ordered MgSn$_{0.5}$Ge$_{0.5}$P$_{2}$ (space group I$\bar{4}$), temperature: 900, carriers: electrons, doping: 19 by DFT (r2SCAN) => relative contribution of polar optical phonons to electron scattering in the pure crystal at 900 K 85 %, intrinsic electron–polar-phonon scattering rate at 900 K 111.7 per ps, AMSET n-type conductivity at 900 K for n = 10¹⁹ cm⁻³ 23 S/cm, electron deformation potential 1.4 eV, clamped-ion permittivity ε$_{∞}$ used for AMSET transport calculations 8.3, static relative permittivity supplied to AMSET 10.7
Ga1 O2 Tl1 (space group Ima2) by AMSET without the carriers' screening of phonons (r2SCAN's bands fitted to HSE06's, with spin-orbit coupling) => relative contribution of polar optical phonons to electron scattering in the pure crystal at 900 K 95 %, n-type power factor anisotropy at 900 K (AMSET, best-axis peak over worst-axis value at the same doping) 1.6, n-type PF_max at 900 K (AMSET, best axis) 9.9 μW/(cm K²), AMSET n-type conductivity at 900 K for n = 10¹⁹ cm⁻³ 6 S/cm, AMSET carrier mobility at an n-type doping level of 10¹⁹ cm⁻³ and T = 900 K 4 cm²/Vs
BaAg2SnS4 (space group I222) by AMSET without the carriers' screening of phonons (r2SCAN's bands fitted to HSE06's, with spin-orbit coupling) => relative contribution of polar optical phonons to electron scattering in the pure crystal at 900 K 98 %, n-type power factor anisotropy at 900 K (AMSET, best-axis peak over worst-axis value at the same doping) 2.0, n-type PF_max at 900 K (AMSET, best axis) 4.3 μW/(cm K²), AMSET n-type conductivity at 900 K for n = 10¹⁹ cm⁻³ 23 S/cm, AMSET carrier mobility at an n-type doping level of 10¹⁹ cm⁻³ and T = 900 K 14 cm²/Vs
Y3AlS6 (space group Cmc21) by AMSET without the carriers' screening of phonons (r2SCAN's bands fitted to HSE06's, with spin-orbit coupling) => relative contribution of polar optical phonons to electron scattering in the pure crystal at 900 K 96 %, n-type power factor anisotropy at 900 K (AMSET, best-axis peak over worst-axis value at the same doping) 3.4, n-type PF_max at 900 K (AMSET, best axis) 8.5 μW/(cm K²), AMSET n-type conductivity at 900 K for n = 10¹⁹ cm⁻³ 4 S/cm, AMSET carrier mobility at an n-type doping level of 10¹⁹ cm⁻³ and T = 900 K 3 cm²/Vs
ordered AgAlTe$_{0.5}$S$_{1.5}$ (space group C2) by AMSET without the carriers' screening of phonons (r2SCAN's bands fitted to HSE06's, with spin-orbit coupling) => relative contribution of polar optical phonons to electron scattering in the pure crystal at 900 K 95 %, n-type power factor anisotropy at 900 K (AMSET, best-axis peak over worst-axis value at the same doping) 1.1, n-type PF_max at 900 K (AMSET, best axis) 5.8 μW/(cm K²), AMSET n-type conductivity at 900 K for n = 10¹⁹ cm⁻³ 60 S/cm, AMSET carrier mobility at an n-type doping level of 10¹⁹ cm⁻³ and T = 900 K 38 cm²/Vs
BaSnGe3O9 (space group P-6c2) by AMSET without the carriers' screening of phonons (r2SCAN's bands fitted to HSE06's, with spin-orbit coupling) => relative contribution of polar optical phonons to electron scattering in the pure crystal at 900 K 99 %, n-type power factor anisotropy at 900 K (AMSET, best-axis peak over worst-axis value at the same doping) 1.5, n-type PF_max at 900 K (AMSET, best axis) 2.5 μW/(cm K²), AMSET n-type conductivity at 900 K for n = 10¹⁹ cm⁻³ 9 S/cm, AMSET carrier mobility at an n-type doping level of 10¹⁹ cm⁻³ and T = 900 K 6 cm²/Vs
Li2SnS3 (space group C2/c) by AMSET without the carriers' screening of phonons (r2SCAN's bands fitted to HSE06's, with spin-orbit coupling) => relative contribution of polar optical phonons to electron scattering in the pure crystal at 900 K 98 %, n-type power factor anisotropy at 900 K (AMSET, best-axis peak over worst-axis value at the same doping) 2.4, n-type PF_max at 900 K (AMSET, best axis) 5.1 μW/(cm K²), AMSET n-type conductivity at 900 K for n = 10¹⁹ cm⁻³ 3 S/cm, AMSET carrier mobility at an n-type doping level of 10¹⁹ cm⁻³ and T = 900 K 2 cm²/Vs
O6 Sc2 U1 (space group P4$_{2}$/mnm) by AMSET without the carriers' screening of phonons (r2SCAN's bands fitted to HSE06's, with spin-orbit coupling) => relative contribution of polar optical phonons to electron scattering in the pure crystal at 900 K 89 %, n-type power factor anisotropy at 900 K (AMSET, best-axis peak over worst-axis value at the same doping) 1.7, n-type PF_max at 900 K (AMSET, best axis) 0.1 μW/(cm K²), AMSET n-type conductivity at 900 K for n = 10¹⁹ cm⁻³ 0.00 S/cm, AMSET carrier mobility at an n-type doping level of 10¹⁹ cm⁻³ and T = 900 K 0.0 cm²/Vs